Computed values

* amorphous InGaZnO4, Zn atom (bonded to 5 O; 2.66 Å from the defect) at interstitial H (charge +1; as a hydroxyl; nearest metals Ga at 2.5 Å, Zn at 2.5 Å, Zn at 2.7 Å, Ga at 2.8 Å and Ga at 3.0 Å): LAK on r2SCAN geometries (remark: such values missed their lab check; a learned potential made the glass; includes a lasting rearrangement of the glass) ⁶⁷Zn quadrupole coupling C_Q (eQV_zz/h) 16.3 MHz